DFT results

InGaN₂ (P3m1, no. 156), uniaxial strain ε = -1.2% along [11̄00]; GFN1-xTB (tight binding); V/N: 15 Å³ per atom
CoPtPd₂Si₄ (Pm, no. 6), uniaxial strain ε = +3% along [010]; DFT-PBEsol; lattice constant a: 5.380 angstrom; b lattice parameter: 3.522 angstrom; c: 5.866 angstrom; density: 8.655 g cm⁻³; mean nearest-neighbour (NN) spacing: 2.354 angstrom; shortest bond length from Si to its first coordination sphere: 2.310 angstrom
LaFe4P12 (Im-3), -2.4% uniaxial strain along [111], other dimensions held; DFT-PBE; D(E) averaged from about 0.4 eV below to about 0.4 eV above E_F: 0.299 states/eV per atom; uniaxial stress σ (positive in tension): -7.848 GPa
W₂V₂Se₃Te₅ (P3m1, no. 156), same cell size and shape as W₂Mo₂Se₃Te₅; rev-vdW-DF2; D(E) averaged from about 0.4 eV below to about 0.4 eV above E_F: 0.402 states/eV per atom; spin polarisation near the Fermi level: -21.75 %; max. atomic spin moment m_s: 0.805 Bohr magnetons